Computed values

formula  case  functional  remark  result
4H-SiC  (P_Si + V_C) complex, at the h site of Si and the k site of C, spin moment 1 μB in charge state 0 and 0 μB in charge state -1  HSE  such values missed their lab check  emission linewidth at 0 K for hole capture by the -1 charge state 0.35 eV
GaAs  (B_Ga + V_As) complex, total magnetic moment 0 μB for q = +3 and 1 μB for q = +2  DD-r2SCAN  one charge is never the lowest (negative U); such values missed their lab check  FWHM at 0 K of the luminescence from electron capture by a centre of charge +3 0.08 eV